Calculated properties

At the B3LYP-D3(BJ) saddle energies with OrbMol vibrations in transition-state theory level, dimethyldimethoxygermane at a process temperature of 200 °C shows a log₁₀(selectivity for oxide) of 2.74.
According to B3LYP-D3(BJ) saddle energies with OrbMol vibrations in transition-state theory, BF(N1CC1)2 in a process run at 400 °C has a log₁₀(selectivity for oxide) of 1.02.
According to B3LYP-D3(BJ) saddle energies with OrbMol vibrations in transition-state theory, (dimethylamino)triethylstannane at 300 °C has a log₁₀(selectivity for oxide) of 7.21.
According to B3LYP-D3(BJ) energies with OrbMol vibrations in transition-state theory, SiMe(CF3)(NMe2)2, 100 °C has a log₁₀(selectivity for oxide) of 11.4.